[r2SCAN] Sr2Rh3 (Cmce): volume = 22.4 Å³/atom
[PBEsol] La6Rh3Pd (P2_1/m): volume = 27.8 Å³/atom